First-principles data

DFT (r2SCAN) gives Hg4Mg6Sr5P10 in C2/m, #12 a highest hole effective mass in any crystal direction of 0.99 m₀, an energy separation to the next band at the valence band maximum of 0.01 eV, a minimum energy separation to the next conduction band for states near the CBM of 0.06 eV, a minimum splitting between the top two valence bands near the VBM of 0.00 eV, an energy of the lowest opposite-spin conduction state above the conduction band minimum of 0.00 eV and a magnitude of the exchange splitting of the valence band edge of 0.00 eV. r2SCAN+rVV10 gives Bi4I3Br in Cm, #8 a highest hole effective mass in any crystal direction of 6.85 m₀, an energy separation to the next band at the valence band maximum of 0.43 eV, a minimum energy separation to the next conduction band for states near the CBM of 0.40 eV, a minimum splitting between the top two valence bands near the VBM of 0.31 eV and an average effective mass of the heavier carrier of 0.81 m₀. r2SCAN+rVV10 predicts that chalcostibite copper antimony disulfide has a highest hole effective mass in any crystal direction of 3.35 m₀, an energy separation to the next band at the valence band maximum of 0.13 eV, a minimum energy separation to the next conduction band for states near the CBM of 0.00 eV, a minimum splitting between the top two valence bands near the VBM of 0.00 eV and a mean valence-band hole mass parallel to the layers of 2.02 m₀. DFT (r2SCAN) gives SrGeN2 in I-42d, #122 a highest hole effective mass in any crystal direction of 2.93 m₀, an energy separation to the next band at the valence band maximum of 0.43 eV, a min[E_CB2(k) − E_CB1(k)] for k near the CBM of 0.79 eV and a minimum splitting between the top two valence bands near the VBM of 0.34 eV.